| crystal | symmetry | system | functional | strain energy per atom [meV per atom] | avg. in-plane stress (+ = tension) [GPa] |
|---|---|---|---|---|---|
| NbRu3O8 | Cmmm | +2% biaxial strain in the (100) plane | GFN1-xTB (tight binding) | 7.864 | 5.817 |
| ZnHgSeTe | R3m, No. 160 | biaxially strained by -1% in the (10-10) plane | r2SCAN | 1.593 | -0.838 |